Calculated properties

| crystal | space group | system | method | theoretical band-gap energy [eV] | experimental value |
|---|---|---|---|---|---|
| Sn<sub>2</sub>Si<sub>5</sub>C<sub>2</sub>Ge<sub>5</sub> | R3m, No. 160 | +1% axial strain in the [0001] direction | r²SCAN | 0.0 | - |
| CoNiGeSi | Pmc21 | -3% uniaxial strain along [100] | rev-vdW-DF2 | 0.0 | - |
| NaLiBa<sub>2</sub>Sb<sub>2</sub> | P-62m, No. 189 | - | GGA-PBE | 0.7 | - |
| Zn2SeTe | P-4m2 | - | GW (G0W0@PBE) | 1.4 | ZnSe0.5Te0.5 (alloy, F-43m): band gap 2.3 eV |
| ScCu<sub>2</sub>InO<sub>4</sub> | C2/m, No. 12 | +1% axial strain in the [001] direction | GGA-PBEsol | 1.1 | - |
| InAlPAs | Pmm2 | - | r2SCAN0 | 2.5 | - |
| WTeO<sub>6</sub> | R-3, No. 148 | biaxially strained by +3% in the (0001) plane | GGA-PBE | 1.4 | - |
| Hf2TiS3Se3 | Cm | -1.5% biaxial strain in the (001) plane | rev-vdW-DF2 | 0.0 | - |